At the DFT-r2SCAN level, elemental silver [I4̄3d, #220] shows a magnetic moment of 0.00 Bohr magnetons per atom.
According to DFT-r2SCAN, Sc2GeTe [R-3m] has a magnetic moment of 0.00 Bohr magnetons per atom.
At the DFT-r2SCAN level, BeMnO3 [R-3c] shows a magnetic moment of 0.00 Bohr magnetons per atom.
According to DFT-HSE06, Re₂CrMgLi₂B₆P₁₂ [P31m, #157] has a magnetic moment of 0.00 Bohr magnetons per atom.
According to r2SCAN+U, FeF5 [I4/m] (remark: the magnetic order is undecided) has a magnetic moment of 0.61 Bohr magnetons per atom.
At the DFT-PBEsol level, ReMo₂Si [P4₂/mmc, #131] shows a magnetic moment of 0.00 Bohr magnetons per atom.
According to r2SCAN+rVV10, InBi₂K₃S₆ [R3m, #160] has a magnetic moment of 0.00 Bohr magnetons per atom.
At the DFT-r2SCAN level, ZrYB₄ [P6/mmm, #191] shows a magnetic moment of 0.00 Bohr magnetons per atom.
At the DFT-r2SCAN level, CaLa5 [P-3m1] shows a magnetic moment of 0.00 Bohr magnetons per atom.
At the DFT-r2SCAN level, rocksalt barium monoxide [Fm3̄m, #225] shows a magnetic moment of 0.00 Bohr magnetons per atom.
At the DFT-r2SCAN level, W₂TiC₃ [P6₃/mmc, #194] shows a magnetic moment of 0.00 Bohr magnetons per atom.
At the r2SCAN+rVV10 level, spinel Rh₂MgO₄ [Fd3̄m, #227] shows a magnetic moment of 0.00 Bohr magnetons per atom.
According to DFT-r2SCAN, Ti₃Li₂N₄ [R3̄m, #166] has a magnetic moment of 0.00 Bohr magnetons per atom.
At the DFT-r2SCAN level, Re₂W₃Al₄O₂₁ [Pc, #7] shows a magnetic moment of 0.02 Bohr magnetons per atom.
At the r2SCAN+rVV10 level, CdHgGeS₄ [I4̄, #82] shows a magnetic moment of 0.00 Bohr magnetons per atom.
According to r2SCAN+U, gallium vanadate [C2/m, #12] has a magnetic moment of 0.00 Bohr magnetons per atom.
At the DFT-PBEsol level, In₂Tc₄Nb₃ [I4/mmm, #139] shows a magnetic moment of 0.00 Bohr magnetons per atom.
According to DFT-r2SCAN, SrY5P2S4 [P-3m1] has a magnetic moment of 0.00 Bohr magnetons per atom.
At the DFT-r2SCAN level, TlW2SbO8 [P-1] shows a magnetic moment of 0.00 Bohr magnetons per atom.
At the r2SCANh level, Nb₃Ti₄Bi₂Na₅O₇F₂₈ [P1, #1] shows a magnetic moment of 0.00 Bohr magnetons per atom.
According to DFT-r2SCAN, ScZr3Ru4 [Pmm2] has a magnetic moment of 0.00 Bohr magnetons per atom.
At the DFT-HSE06 level, InGa4N5 [Cmc21] shows a magnetic moment of 0.00 Bohr magnetons per atom.
At the DFT-r2SCAN level, Zr₂N [P3̄m1, #164] (remark: the magnetic order is undecided) shows a magnetic moment of 0.18 Bohr magnetons per atom.
At the DFT-PBEsol level, ZnVNbZr₂ [I4mm, #107] shows a magnetic moment of 0.00 Bohr magnetons per atom.
At the DFT-r2SCAN level, BeMgSi₂As₄ [I4̄, #82] shows a magnetic moment of 0.00 Bohr magnetons per atom.
At the DFT-r2SCAN level, Sr₃NaSi₄ [Pmm2, #25] shows a magnetic moment of 0.00 Bohr magnetons per atom.
At the DFT-r2SCAN level, Ga₉Rh₂Sc [I4/m, #87] shows a magnetic moment of 0.00 Bohr magnetons per atom.
According to r2SCAN+rVV10, SnAl₂MgAs₄ [I4̄, #82] has a magnetic moment of 0.00 Bohr magnetons per atom.
At the DFT-r2SCAN level, GaCs₆O₃ [Immm, #71] shows a magnetic moment of 0.00 Bohr magnetons per atom.
According to DFT-HSE06, SnBi₂S₄ [Pnma, #62] has a magnetic moment of 0.00 Bohr magnetons per atom.
According to DFT-PBEsol, Ag₂Pd₂Lu [Cmmm, #65] has a magnetic moment of 0.00 Bohr magnetons per atom.
According to DFT-r2SCAN, IrLaCa₂Sr [Cmcm, #63] has a magnetic moment of 0.00 Bohr magnetons per atom.